Simulation summary

[r²SCAN] Lu₅Se₆S₂ (110) in P4₃32, No. 212: surface energy = 0.57 J m-2
[r2SCAN+rVV10] intermetallic Ta₃Au₂ (001) in I4/mmm, No. 139: surface energy = 2.14 J m-2
[r²SCAN] zirconium tungsten ruthenium boride (Zr₂WRu₅B₂) in P4/mbm, No. 127, (210) surface: surface energy = 3.13 J m-2
[r²SCAN] vanadium oxide (VO) in Pmmn, No. 59, (201) surface: surface energy = 1.91 J m-2
[r²SCAN] cesium arsenide (Cs₂As₃) in Fddd, No. 70, (201) surface: surface energy = 0.18 J m-2
[r²SCAN] LiSrOF (001) in Pnma, No. 62: surface energy = 0.82 J m-2
[r²SCAN] Ba4Sr4Ca4H5F19 in P3m1, (01-12) surface: surface energy = 0.46 J m-2
[r²SCAN] AgIn5Hf2(BO3)8 in P-1, (011) surface: surface energy = 0.87 J m-2
[GGA-PBEsol] Hf2ReZn in Fm-3m, (110) surface: surface energy = 2.12 J m-2
[r²SCAN] Zn₂P₂S₆ (111) in C2/m, No. 12 (remark: perhaps lowered by a distortion): surface energy = 0.15 J m-2
[r²SCAN] Sc₇O₆N₂ (012) in Cmcm, No. 63: surface energy = 1.57 J m-2
[r²SCAN] neodymium tungsten nitride (NdWN₃) in Pca2₁, No. 29, (111) surface (remark: may be polar): surface energy = 1.57 J m-2
[r²SCAN] BaAu in Cmcm, (010) surface: surface energy = 0.38 J m-2
[r2SCAN+rVV10] CsBaTi5NbSb8 in Fmm2, (001) surface: surface energy = 0.20 J m-2
[r²SCAN] magnesium cadmium zinc telluride (MgCdZn₂Te₄) in I4̄2m, No. 121, (110) surface: surface energy = 0.31 J m-2
[r²SCAN] Ni6IrCu in Fm-3m, (331) surface: surface energy = 2.40 J m-2